Computed values

HfZr3O8 (space group P-4m2), +1.6% biaxial strain in the (001) plane, other dimensions held by GGA-PBE → conduction-band effective mass 0.84 mₑ
Cu2SSe (space group P-6m2) by MACE-MPA-0 (machine-learned potential) → lowest zone-center optical phonon frequency (negative if imaginary) -71.79 cm⁻¹